| crystal | symmetry | system | theory | remark | result | experimental value |
|---|---|---|---|---|---|---|
| Fe2PtNi | R-3m | (11-20) facet, 3.9 Å thin film | DFT-PBEsol | - | net magnetic moment 1.8 μB per atom | - |
| ordered InP0.5Sb0.5 | P3m1 | - | BEEF-vdW | - | density of states within about 0.4 eV of the Fermi level 0.074 states/eV per atom | - |
| LaPdAgSn2 | P4/nmm | (100) surface, 9.1 Å film | DFT-HSE06 | - | density of states within about 0.2 eV of the Fermi level 0.545 states/eV per atom | - |
| Mn3Zn2Ga2 | C2/m | - | DFT-PBEsol | without LO-TO splitting | highest zone-center phonon frequency 257 cm⁻¹ | - |
| Ca3Al2O6 | I4/mmm | - | SevenNet-0+D3(BJ) (machine-learned potential) | - | lowest optical phonon at the zone centre (negative if imaginary) 123.1 cm⁻¹ | - |
| CsRbH2BrCl3 | C2 | - | SCAN+rVV10 | - | mean electron effective mass 0.42 electron masses | - |
| aluminum phosphide | P4_2/mnm | - | HISS | - | theoretical band gap 2.9 eV | AlP (phase not stated): band gap = 2.45 eV (approximate) |
| In3GaAl3P7 | Imm2 | neutral antisite In on the Al sublattice (site 1 of 3), vs. pure elements, 28 atoms/cell | DFT-HSE06 | doubtful: it includes the strain energy of another functional's geometry | formation energy 0.8 eV | - |
| HgSb2 | P-3m1 | - | DFT-PBEsol | - | density of states within about 0.4 eV of the Fermi level 0.375 states/eV per atom | - |
| Ti3SiO8 | Cm | neutral Ti interstitial, simulation box of 36 atoms | vdW-DF-cx | - | net spin moment of the cell 2 μB; largest spin moment on one atom 0.835 μB | - |
| Cs5F4Cl | C2/m | (110) surface, 8.1 Å film | WC | - | electron affinity 0.9 eV | - |
| TiMoCN | P-3m1 | Zr-on-Ti substitution (next to 6 N), 1/8 substitution | DFT-r2SCAN | - | density of states within about 0.4 eV of the Fermi level 0.464 states/eV per atom | - |